Task: estimate the PBE+D3 result for a (010)-oriented Mg2Zn3Te5 surface (No. 160) (8.7 Å film).
Answer: ionization energy 5.5 eV